{"formula": "β-Si3N4", "case": "hydrogen in an interstitial position complexed with a substitutional phosphorus impurity at the silicon site, charge +1, spin 1/2, about C1 symmetry, nucleus: N with 3 Si at 1.73 to 1.74 Å, 2.41 Å from the atom with the most spin", "xc": "DD-PBE0 on HSE06 geometries", "remark": "this charge is never the stable one", "¹⁴N isotropic hyperfine coupling constant [MHz]": 5.06, "¹⁴N dipolar HFCC A_dip (A∥ = A_iso + 2A_dip) [MHz]": 2.80, "e²Qq/h (¹⁴N) [MHz]": -2.28, "spin-up minus spin-down electron count in the atom's Voronoi cell [electrons]": 0.044}